BaCa2Ti2H14 in I4/mmm / DFT-r2SCAN / highest polar longitudinal frequency: 1483 cm-1
Sr3In2P4 in Pnnm / r²SCAN and r²SCAN+rVV10 / highest polar longitudinal frequency: 332 cm-1
Na4NiTeO6 in P-1 / r²SCAN+U and HSE06 / highest polar longitudinal frequency: 700 cm-1
Rb2V3O8 in P4bm / r²SCAN+U and HSE06 / highest polar longitudinal frequency: 1050 cm-1
LiTaO2 in P6_3/mmc / DFT-r2SCAN / highest polar longitudinal frequency: 720 cm-1
CdBeSe2 in Pmc21 / DFT-r2SCAN / highest polar longitudinal frequency: 537 cm-1
CoMn2SiO4 in Cm / r²SCAN+U and HSE06 / highest polar longitudinal frequency: 951 cm-1
Ba2BiO4 in C2 / DFT-r2SCAN / highest polar longitudinal frequency: 554 cm-1